r2SCAN + spin-orbit coupling + Boltzmann transport gives L1₁-ordered PtCu (remark: the same calculation in r2SCAN missed its lab check) an electron-phonon resistivity at 373 K along [100] of 4.52 uOhm cm, a phonon-limited electrical resistivity along c at 373 K of 8.10 uOhm cm and an average electrical resistivity over crystal directions at 373 K, phonon scattering only of 5.30 uOhm cm. r2SCAN + spin-orbit coupling + Boltzmann transport gives Ru1 Sb1 (#62) (remark: the same calculation in r2SCAN missed its lab check; the mean free path is too short for Boltzmann transport to be reliable) an electron-phonon resistivity at 373 K along [100] of 132 uOhm cm, an electrical resistivity due to phonon scattering at 373 K, current along b of 46.6 uOhm cm, a phonon-limited electrical resistivity along c at 373 K of 96.2 uOhm cm and an average electrical resistivity over crystal directions at 373 K, phonon scattering only of 76.1 uOhm cm. RPBE + Boltzmann transport predicts that D022 HfGa3 (remark: the same calculation in r2SCAN missed its lab check) has an electron-phonon resistivity at 373 K along [100] of 15.8 uOhm cm, a phonon-limited electrical resistivity along c at 373 K of 17.8 uOhm cm and an average electrical resistivity over crystal directions at 373 K, phonon scattering only of 16.4 uOhm cm. PBEsol + Boltzmann transport gives Pt8 Ti1 (#139) (remark: the same calculation in r2SCAN missed its lab check) an electron-phonon resistivity at 373 K along [100] of 14.2 uOhm cm, a phonon-limited electrical resistivity along c at 373 K of 12.6 uOhm cm and an average electrical resistivity over crystal directions at 373 K, phonon scattering only of 13.6 uOhm cm.